Crystal  Case  Functional  Remark  XPS chemical shift of Al 2p3/2 from the substrate component [eV]
amorphous Al2O3 with 7.2 F per nm²  surface Al atom (bonded to F and 4 O, and to O of the adsorbate; 1.7 Å below the adsorbate-free surface's top heavy atom) beside intact adsorbed H2O, coverage 0.90 per nm²  HSE06 ΔSCF on r²SCAN+rVV10 geometries  its lab check passed, but had no case like this; one small patch, and a learned potential made the glass; the surface is metastable, as it has a lower form; a bond of the surface opens  0.73